Relaxed structures from a DFT study of Mg on Ga's site at the Ga core of the Lomer edge dislocation in GaP (F-43m)

They can include metastable forms and reference structures, such as a clean host or a free molecule. Learned potentials proposed many of the starting structures, and made any amorphous part.

The defect in the dipole's cell (Ga279MgP280, charge -1), relaxed in r2SCAN:
560
Lattice="19.1433 -19.3605 -1.9294 19.1434 19.3605 1.9258 0 0 15.4207" pbc="T T T"
Ga 19.168 -17.303 -0.002
P 17.364 -15.869 -0.002
P 21.183 -15.924 -0.003
Ga 19.655 -11.774 -0.002
Ga 23.489 -11.806 -0.001
Ga 15.905 -11.667 -0.002
Ga 12.144 -11.502 -0.002
P 25.491 -10.46 -0.002
P 21.591 -10.389 -0.002
P 10.206 -10.251 -0.003
P 14.076 -10.258 -0.002
P 17.821 -10.339 -0.002
Ga 8.295 -6.412 0.002
Ga 12.11 -6.402 -0.002
Ga 15.882 -6.325 0.008
Ga 19.591 -6.222 -0.002
Ga 23.448 -6.211 -0.002
Ga 27.377 -6.13 -0.003
Ga 31.322 -6.13 -0.003
P 10.196 -5.151 -0.011
P 6.453 -5.029 0.003
P 13.972 -5.048 0.015
P 17.66 -4.843 -0.002
P 21.47 -4.829 -0.002
P 25.355 -4.773 -0.003
P 33.345 -4.773 -0.003
P 29.35 -4.659 -0.003
Ga 9.003 -1.201 -0.015
Ga 11.428 -1.215 0.022
Ga 5.329 -0.793 -0.003
Ga 15.086 -0.795 -0.006
Ga 1.469 -0.716 -0.001
Ga 18.942 -0.716 -0.003
Ga 22.829 -0.671 -0.003
Ga 35.87 -0.671 -0.004
Ga 26.78 -0.576 -0.003
Ga 31.919 -0.576 -0.003
P 18.787 -18.649 1.926
Ga 21.396 -14.557 1.925
Ga 17.582 -14.508 1.925
P 23.404 -13.204 1.925
P 19.543 -13.144 1.924
P 15.835 -12.995 1.926
Ga 10.206 -8.962 1.927
Ga 14.064 -8.964 1.926
Ga 17.828 -9.005 1.929
Ga 21.596 -8.999 1.926
Ga 25.483 -9.029 1.925
P 8.27 -7.707 1.928
P 12.137 -7.701 1.924
P 15.955 -7.638 1.933
P 19.69 -7.592 1.926
P 23.53 -7.615 1.925
P 27.416 -7.566 1.925
Ga 10.204 -3.883 1.924
Ga 6.58 -3.718 1.927
Ga 13.838 -3.722 1.928
Ga 17.461 -3.485 1.925
Ga 21.282 -3.453 1.925
Ga 25.221 -3.374 1.925
Ga 33.479 -3.374 1.925
Ga 29.349 -3.226 1.925
P 8.449 -2.426 1.924
P 11.965 -2.435 1.95
P 4.92 -2.13 1.927
P 15.495 -2.13 1.925
P 19.283 -2.067 1.926
P 23.143 -2.034 1.925
P 35.556 -2.034 1.924
P 27.151 -1.929 1.925
P 31.548 -1.929 1.925
Ga 7.858 1.825 1.923
Ga 12.566 1.827 1.922
Ga 3.886 2.008 1.926
Ga 16.529 2.01 1.924
Ga 20.388 2.057 1.925
Ga 24.174 2.118 1.925
Ga 34.526 2.119 1.924
Ga 27.7 2.575 1.925
Ga 31 2.575 1.924
P 10.209 2.98 1.925
P 5.987 3.328 1.926
P 14.431 3.335 1.927
P 18.375 3.439 1.926
P 22.193 3.491 1.926
P 25.757 3.77 1.925
P 32.943 3.771 1.924
P 29.35 4.121 1.924
Ga 8.267 7.408 1.926
Ga 12.146 7.41 1.926
Ga 16.073 7.563 1.931
Ga 19.904 7.59 1.926
Ga 23.651 7.693 1.925
Ga 27.413 7.858 1.924
P 10.206 8.879 1.927
P 14.067 8.903 1.927
P 17.971 8.979 1.929
P 21.738 9.025 1.925
P 25.481 9.102 1.923
Ga 23.685 13.049 1.928
Ga 19.967 13.141 1.926
Ga 16.108 13.151 1.927
P 18.087 14.532 1.927
P 21.899 14.52 1.926
Ga 19.168 -17.303 3.854
P 17.364 -15.869 3.853
P 21.183 -15.923 3.853
Ga 19.658 -11.779 3.853
Ga 23.49 -11.807 3.851
Ga 15.905 -11.669 3.853
Ga 12.145 -11.506 3.854
P 25.491 -10.461 3.852
P 21.592 -10.39 3.852
P 10.206 -10.256 3.854
P 14.074 -10.259 3.854
P 17.825 -10.347 3.853
Ga 8.294 -6.416 3.855
Ga 12.116 -6.412 3.854
Ga 15.873 -6.315 3.854
Ga 19.59 -6.223 3.853
Ga 23.448 -6.211 3.853
Ga 27.377 -6.13 3.853
Ga 31.322 -6.13 3.853
P 10.203 -5.161 3.854
P 6.458 -5.026 3.854
P 13.959 -5.031 3.854
P 17.657 -4.842 3.853
P 21.468 -4.829 3.853
P 25.354 -4.773 3.853
P 33.345 -4.772 3.853
P 29.35 -4.659 3.853
Ga 8.996 -1.193 3.854
Ga 11.418 -1.192 3.854
Ga 5.327 -0.794 3.855
Ga 15.087 -0.795 3.854
Ga 1.471 -0.715 3.855
Ga 18.942 -0.716 3.853
Ga 22.828 -0.671 3.853
Ga 35.871 -0.67 3.852
Ga 26.78 -0.576 3.853
Ga 31.92 -0.576 3.852
P 7.425 0.514 3.854
P 12.99 0.515 3.854
P 3.519 0.663 3.855
P 16.894 0.664 3.853
P 20.769 0.711 3.853
P 24.656 0.784 3.853
P 34.044 0.785 3.852
P 28.23 1.294 3.852
P 30.47 1.294 3.852
Ga 10.208 4.442 3.854
Ga 6.149 4.708 3.854
Ga 14.268 4.712 3.854
Ga 18.162 4.806 3.853
Ga 21.975 4.852 3.853
Ga 25.659 5.094 3.852
Ga 33.041 5.094 3.852
Ga 29.35 5.369 3.852
P 8.247 5.965 3.854
P 12.168 5.966 3.854
P 16.155 6.162 3.854
P 20.015 6.22 3.853
P 23.721 6.365 3.852
P 27.417 6.573 3.852
P 31.283 6.573 3.851
Ga 10.206 10.322 3.854
Ga 14.074 10.333 3.854
Ga 17.965 10.368 3.854
Ga 21.734 10.363 3.854
Ga 25.489 10.393 3.853
P 16.027 11.747 3.854
P 23.608 11.732 3.855
P 12.139 11.795 3.854
P 19.87 11.774 3.854
Ga 18.274 15.908 3.854
Ga 22.096 15.878 3.853
P 20.273 17.295 3.853
P 18.785 -18.65 5.781
Ga 21.394 -14.557 5.781
Ga 17.58 -14.507 5.781
P 23.4 -13.201 5.778
P 19.541 -13.143 5.781
P 15.834 -12.994 5.781
Ga 10.206 -8.962 5.781
Ga 14.064 -8.964 5.782
Ga 17.828 -9.006 5.778
Ga 21.597 -9 5.78
Ga 25.483 -9.03 5.78
P 8.27 -7.708 5.781
P 12.137 -7.701 5.784
P 15.955 -7.639 5.775
P 19.691 -7.593 5.78
P 23.53 -7.616 5.78
P 27.417 -7.567 5.78
Ga 10.204 -3.883 5.785
Ga 6.58 -3.718 5.782
Ga 13.838 -3.722 5.78
Ga 17.461 -3.485 5.782
Ga 21.282 -3.453 5.781
Ga 25.221 -3.374 5.78
Ga 33.479 -3.374 5.78
Ga 29.349 -3.226 5.78
P 8.449 -2.426 5.784
P 11.964 -2.435 5.759
P 4.92 -2.13 5.783
P 15.495 -2.13 5.782
P 19.283 -2.067 5.781
P 23.143 -2.034 5.781
P 35.556 -2.034 5.779
P 27.151 -1.929 5.78
P 31.548 -1.929 5.78
Ga 7.858 1.825 5.786
Ga 12.566 1.827 5.786
Ga 3.885 2.009 5.784
Ga 16.53 2.01 5.782
Ga 20.388 2.058 5.781
Ga 24.174 2.119 5.781
Ga 34.526 2.119 5.779
Ga 27.7 2.575 5.78
Ga 31 2.575 5.78
P 10.209 2.98 5.783
P 5.987 3.328 5.782
P 14.431 3.335 5.781
P 18.375 3.439 5.781
P 22.193 3.491 5.781
P 25.757 3.771 5.78
P 32.943 3.771 5.78
P 29.35 4.121 5.78
Ga 8.268 7.408 5.783
Ga 12.146 7.41 5.782
Ga 16.072 7.562 5.777
Ga 19.902 7.587 5.78
Ga 23.649 7.689 5.78
Ga 27.411 7.855 5.78
P 10.206 8.879 5.781
P 14.066 8.902 5.781
P 17.97 8.978 5.779
P 21.736 9.021 5.78
P 25.478 9.097 5.78
Ga 23.687 13.05 5.781
Ga 19.969 13.142 5.782
Ga 16.109 13.151 5.782
P 18.089 14.533 5.782
P 21.901 14.521 5.781
Ga 19.163 -17.303 7.709
P 17.36 -15.868 7.708
P 21.176 -15.923 7.708
Ga 19.654 -11.774 7.709
Ga 23.489 -11.808 7.708
Ga 15.905 -11.668 7.709
Ga 12.144 -11.503 7.71
P 25.49 -10.461 7.708
P 21.591 -10.39 7.708
P 10.206 -10.251 7.711
P 14.075 -10.258 7.71
P 17.821 -10.339 7.71
Ga 8.295 -6.412 7.707
Ga 12.11 -6.402 7.71
Ga 15.882 -6.325 7.699
Ga 19.591 -6.222 7.708
Ga 23.448 -6.211 7.707
Ga 27.377 -6.131 7.708
Ga 31.322 -6.131 7.707
P 10.196 -5.151 7.719
P 6.453 -5.029 7.705
P 13.972 -5.048 7.693
P 17.66 -4.844 7.708
P 21.47 -4.83 7.708
P 25.355 -4.773 7.708
P 33.345 -4.773 7.707
P 29.35 -4.659 7.708
Ga 9.003 -1.201 7.723
Ga 11.428 -1.215 7.687
Ga 5.329 -0.793 7.713
Ga 15.086 -0.795 7.714
Ga 1.469 -0.716 7.711
Ga 18.942 -0.716 7.71
Ga 22.829 -0.671 7.708
Ga 35.87 -0.671 7.707
Ga 26.78 -0.576 7.708
Ga 31.919 -0.576 7.707
P 7.428 0.509 7.71
P 12.989 0.509 7.706
P 3.518 0.662 7.71
P 16.895 0.663 7.709
P 20.77 0.711 7.708
P 24.656 0.784 7.708
P 34.043 0.785 7.707
P 28.229 1.294 7.708
P 30.47 1.294 7.708
Ga 10.207 4.436 7.718
Ga 6.144 4.714 7.709
Ga 14.279 4.732 7.7
Ga 18.165 4.807 7.709
Ga 21.976 4.852 7.709
Ga 25.659 5.094 7.708
Ga 33.041 5.094 7.708
Ga 29.35 5.369 7.708
P 8.246 5.964 7.71
P 12.168 5.967 7.708
P 16.165 6.173 7.701
P 20.017 6.221 7.709
P 23.722 6.366 7.709
P 27.417 6.573 7.709
P 31.282 6.573 7.708
Ga 10.207 10.32 7.71
Ga 14.074 10.331 7.709
Ga 17.962 10.363 7.709
Ga 21.733 10.362 7.707
Ga 25.488 10.392 7.708
P 16.027 11.746 7.709
P 23.607 11.732 7.706
P 12.14 11.793 7.709
P 19.868 11.771 7.708
Ga 18.274 15.908 7.709
Ga 22.096 15.879 7.709
P 20.273 17.295 7.709
P 18.769 -18.649 9.636
Ga 21.393 -14.557 9.636
Ga 17.58 -14.508 9.636
P 23.401 -13.203 9.636
P 19.541 -13.142 9.636
P 15.834 -12.994 9.637
Ga 10.207 -8.954 9.638
Ga 14.064 -8.96 9.636
Ga 17.822 -8.997 9.638
Ga 21.595 -8.999 9.636
Ga 25.482 -9.03 9.635
P 8.273 -7.697 9.64
P 12.14 -7.695 9.638
P 15.949 -7.626 9.638
P 19.689 -7.591 9.636
P 23.53 -7.615 9.635
P 27.417 -7.567 9.635
Ga 10.213 -3.841 9.643
Ga 6.588 -3.711 9.627
Ga 13.838 -3.732 9.607
Ga 17.462 -3.481 9.635
Ga 21.284 -3.453 9.635
Ga 25.222 -3.374 9.635
Ga 33.477 -3.374 9.635
Ga 29.349 -3.226 9.635
P 11.995 -2.446 9.571
P 4.913 -2.134 9.635
P 15.498 -2.136 9.636
P 19.289 -2.067 9.636
P 23.146 -2.035 9.636
P 35.553 -2.035 9.634
P 27.152 -1.929 9.635
P 31.547 -1.929 9.635
Ga 7.832 1.824 9.644
Ga 12.596 1.841 9.632
Ga 3.876 2.008 9.64
Ga 16.531 2.011 9.639
Ga 20.391 2.057 9.637
Ga 24.175 2.118 9.636
Ga 34.524 2.119 9.635
Ga 27.7 2.575 9.635
Ga 31 2.575 9.636
P 10.208 2.97 9.642
P 5.973 3.335 9.632
P 14.446 3.358 9.614
P 18.378 3.439 9.636
P 22.195 3.491 9.636
P 25.758 3.771 9.636
P 32.942 3.772 9.635
P 29.35 4.121 9.636
Ga 8.266 7.407 9.638
Ga 12.148 7.407 9.638
Ga 16.07 7.556 9.637
Ga 19.904 7.588 9.637
Ga 23.651 7.692 9.637
Ga 27.412 7.858 9.636
P 10.207 8.876 9.637
P 14.067 8.901 9.637
P 17.968 8.974 9.637
P 21.738 9.024 9.636
P 25.48 9.102 9.638
Ga 23.685 13.049 9.633
Ga 19.966 13.14 9.636
Ga 16.108 13.15 9.636
P 18.087 14.532 9.636
P 21.898 14.52 9.635
P 8.438 -2.406 9.661
Ga 19.163 -17.303 11.563
P 17.36 -15.868 11.564
P 21.176 -15.922 11.564
Ga 19.654 -11.774 11.564
Ga 23.489 -11.808 11.563
Ga 15.904 -11.667 11.564
Ga 12.144 -11.501 11.564
P 25.49 -10.461 11.563
P 21.591 -10.39 11.563
P 10.206 -10.25 11.565
P 14.075 -10.256 11.564
P 17.82 -10.339 11.564
Ga 8.302 -6.394 11.565
Ga 12.118 -6.396 11.564
Ga 15.864 -6.303 11.564
Ga 19.588 -6.22 11.563
Ga 23.447 -6.21 11.563
Ga 27.377 -6.13 11.563
Ga 31.322 -6.13 11.562
P 10.21 -5.139 11.565
P 6.46 -5.014 11.565
P 13.957 -5.012 11.564
P 17.657 -4.84 11.564
P 21.469 -4.829 11.563
P 25.355 -4.773 11.563
P 33.345 -4.773 11.563
P 29.35 -4.659 11.563
Ga 8.972 -1.076 11.564
Mg 11.489 -1.109 11.565
Ga 5.284 -0.793 11.565
Ga 15.105 -0.789 11.564
Ga 1.448 -0.715 11.565
Ga 18.957 -0.712 11.564
Ga 22.835 -0.67 11.563
Ga 35.862 -0.671 11.562
Ga 26.782 -0.576 11.563
Ga 31.916 -0.576 11.562
P 7.311 0.54 11.565
P 13.146 0.642 11.564
P 3.481 0.663 11.566
P 16.921 0.66 11.564
P 20.784 0.712 11.564
P 24.661 0.784 11.564
P 34.037 0.785 11.562
P 28.229 1.294 11.563
P 30.469 1.294 11.563
Ga 10.208 4.435 11.565
Ga 6.144 4.709 11.565
Ga 14.269 4.708 11.564
Ga 18.164 4.805 11.564
Ga 21.976 4.852 11.564
Ga 25.659 5.094 11.563
Ga 33.04 5.095 11.563
Ga 29.35 5.369 11.563
P 8.245 5.962 11.565
P 12.168 5.963 11.565
P 16.156 6.16 11.564
P 20.016 6.22 11.564
P 23.722 6.366 11.564
P 27.417 6.574 11.564
P 31.282 6.574 11.563
Ga 10.207 10.32 11.565
Ga 14.075 10.331 11.564
Ga 17.963 10.364 11.564
Ga 21.737 10.366 11.564
Ga 25.493 10.399 11.565
P 16.028 11.746 11.564
P 23.611 11.738 11.564
P 12.14 11.793 11.564
P 19.869 11.772 11.564
Ga 18.271 15.908 11.563
Ga 22.093 15.878 11.562
P 20.267 17.293 11.563
P 18.785 -18.65 13.491
Ga 21.393 -14.556 13.491
Ga 17.58 -14.507 13.491
P 23.4 -13.2 13.493
P 19.541 -13.142 13.491
P 15.834 -12.993 13.492
Ga 10.207 -8.954 13.491
Ga 14.064 -8.96 13.492
Ga 17.822 -8.997 13.49
Ga 21.595 -8.999 13.491
Ga 25.482 -9.03 13.49
P 8.273 -7.696 13.489
P 12.14 -7.695 13.49
P 15.949 -7.626 13.49
P 19.689 -7.591 13.491
P 23.53 -7.615 13.491
P 27.417 -7.567 13.49
Ga 10.213 -3.842 13.486
Ga 6.588 -3.711 13.502
Ga 13.838 -3.732 13.522
Ga 17.462 -3.481 13.492
Ga 21.284 -3.453 13.491
Ga 25.222 -3.374 13.49
Ga 33.477 -3.374 13.49
Ga 29.349 -3.226 13.49
P 8.439 -2.406 13.467
P 4.913 -2.134 13.495
P 15.498 -2.136 13.492
P 19.288 -2.068 13.491
P 23.146 -2.035 13.491
P 35.553 -2.035 13.49
P 27.152 -1.929 13.49
P 31.547 -1.929 13.49
Ga 7.832 1.824 13.486
Ga 12.596 1.841 13.496
Ga 3.876 2.008 13.491
Ga 16.532 2.011 13.489
Ga 20.391 2.057 13.491
Ga 24.175 2.118 13.491
Ga 34.524 2.119 13.489
Ga 27.7 2.575 13.49
Ga 31 2.575 13.49
P 10.208 2.97 13.487
P 5.972 3.335 13.498
P 14.446 3.358 13.515
P 18.379 3.439 13.492
P 22.195 3.491 13.492
P 25.758 3.771 13.491
P 32.942 3.772 13.49
P 29.35 4.121 13.49
Ga 8.266 7.407 13.491
Ga 12.148 7.407 13.491
Ga 16.07 7.556 13.492
Ga 19.904 7.589 13.491
Ga 23.651 7.693 13.491
Ga 27.413 7.859 13.491
P 10.207 8.877 13.492
P 14.067 8.901 13.492
P 17.968 8.974 13.492
P 21.738 9.025 13.491
P 25.48 9.102 13.491
Ga 19.969 13.142 13.491
Ga 23.694 13.058 13.491
Ga 16.109 13.151 13.492
P 18.088 14.533 13.492
P 21.901 14.521 13.491
P 11.995 -2.446 13.559
P 7.428 0.508 15.419
P 12.989 0.508 15.422
P 3.518 0.662 15.421
P 16.895 0.663 15.418
P 20.77 0.71 15.419
P 24.656 0.784 15.419
P 34.043 0.784 15.417
P 28.23 1.293 15.418
P 30.47 1.294 15.418
Ga 10.207 4.436 15.411
Ga 6.144 4.714 15.421
Ga 14.279 4.732 15.429
Ga 18.165 4.807 15.419
Ga 21.977 4.853 15.419
Ga 25.66 5.095 15.418
Ga 33.041 5.095 15.418
Ga 29.35 5.369 15.418
P 8.246 5.964 15.42
P 12.168 5.967 15.421
P 16.165 6.173 15.427
P 20.018 6.221 15.42
P 23.722 6.367 15.418
P 27.418 6.573 15.418
P 31.283 6.574 15.417
Ga 10.207 10.321 15.419
Ga 14.075 10.332 15.419
Ga 17.963 10.364 15.419
Ga 21.737 10.366 15.418
Ga 25.493 10.399 15.417
P 16.027 11.747 15.42
P 23.611 11.738 15.418
P 12.14 11.794 15.42
P 19.869 11.772 15.419
Ga 18.271 15.908 15.42
Ga 22.093 15.879 15.42
P 20.267 17.293 15.419
